Computed values

Formula & Case & Theory & Remark & Result \\
\hline
clean W(110) & reaction Hf(MeCp)2Me2 → Hf(MeCp)Me2* + MeCp* (Hf(MeCp)2Me2 = dimethylbis(methylcyclopentadienyl)hafnium) at a full inhibitor layer of bis(dimethylamino)dimethylsilane (bound by SiMe2(NMe2)2 → SiC4H12N* + C2H6N*; 1.3 per nm²), surface cell area 1.48 nm² & rev-vdW-DF2//r2SCAN+rVV10 & not checked against measurements; from a constrained structure, not a true saddle; the inhibitors move aside, over an unknown barrier & saddle-point energy relative to the isolated reactants 4.33 eV; activation energy from the adsorbed state 4.91 eV \\
pristine TiN(100) & reaction [C7H8N]* + Ru(EtCp)2 → EtCp* + [C7H8N]Ru(EtCp) (Ru(EtCp)2 = bis(ethylcyclopentadienyl)ruthenium) at a full inhibitor layer of p-toluidine (bound by toluidine → C7H8N* + ½ H2; 5.6 per nm²), less one molecule per cell,, surface cell area 1.78 nm² & r2SCAN+rVV10 & not checked against measurements; a surface atom is drawn up, over an unknown barrier; an inhibitor lifts off the surface, over an unknown barrier; from a constrained structure, not a true saddle; its electronic state is in doubt & saddle-point energy relative to the isolated reactants 6.50 eV; activation energy from the adsorbed state 7.23 eV \\
clean Ru(0001) & reaction Si(OH)(OtBu)3 → C12H27O4Si* + H* (by O-H scission; Si(OH)(OtBu)3 = tris(tert-butoxy)(hydroxy)silane) at a full inhibitor layer of (dimethylamino)trimethylsilane (bound by SiMe3(NMe2) → SiC5H14N* + ½ H2; 1.9 per nm²), less one molecule per cell,, surface cell area 1.57 nm² & rev-vdW-DF2//r2SCAN+rVV10 & not checked against measurements; an unconfirmed saddle & saddle-point energy relative to the isolated reactants -0.53 eV; activation energy from the adsorbed state 0.36 eV; change in transition-state energy on inhibition, inhibited minus uninhibited, most favourable site on each surface 0.34 eV \\
amorphous HfO2 with 6.7 OH per nm² & reaction O-H* + HfCl4 → O-HfCl3* + HCl at a full inhibitor layer of 1,3-dimethylimidazol-2-ylidene (bound by IMe + H* → C5H9N2*; 0.8 per nm²), 1.19 nm² cell & rev-vdW-DF2//r2SCAN+rVV10 & not checked against measurements; from a constrained structure, not a true saddle; one patch of a glass that a learned potential made; the products lie above the transition state & saddle-point energy relative to the isolated reactants -1.48 eV; change in transition-state energy on inhibition, inhibited minus uninhibited, most favourable site on each surface -0.17 eV \\
amorphous SiO2 surface bearing 4.1 OH groups per nm² & reaction [C8H17O3P]H* + MoCl5 → [C8H17O3P]MoCl4* + HCl at a full inhibitor layer of octylphosphonic acid (bound by OctPO3H2 + OH* → PC8H18O3* + H2O; 4.1 per nm²), less one molecule per cell,, surface cell area 1.45 nm² & r2SCAN+rVV10 & not checked against measurements; from a constrained structure, not a true saddle; one patch of a glass that a learned potential made; the products lie above the transition state; the reference layer relaxed to a lower form; the slab has a lower form & saddle-point energy relative to the isolated reactants 0.44 eV \\
clean Cu(111) & reaction Ru(tmm)(CO)3 → Ru(CO)3* + tmm* (Ru(tmm)(CO)3 = tricarbonyl(trimethylenemethane)ruthenium) at a full inhibitor layer of 1,3-diisopropylimidazol-2-ylidene (bound by IiPr → IiPr*; 1.3 per nm²), surface cell area 1.48 nm² & optB88-vdW//r2SCAN+rVV10 & not checked against measurements; from a constrained structure, not a true saddle; the top may be a constrained point on the way into the layer & saddle-point energy relative to the isolated reactants 0.82 eV; change in transition-state energy on inhibition, inhibited minus uninhibited, most favourable site on each surface 0.92 eV \\